First-principles data

compound	case	method	remark	La dissolution energy from hexagonal-phase La2O3, with monoclinic HfO2 as by-product [eV per La]
substrate-free Hf0.5Zr0.5O2 film with a thickness of 6 cation layers, cut parallel to the (111) plane of the polar Pca21 crystal	P along c, Hf and Zr in alternate planes, 1×2 periodicity, 2 OH⁻ on the positive polar surface and 2 H⁺ on the negative polar surface, doping 2 La_Hf and 1 V_O per 91 Å², dopant sites in the top cation layer of the positive polar surface	r2SCAN on r2SCAN+rVV10 geometries	not checked against measurements; includes a lasting rearrangement of the host	-1.522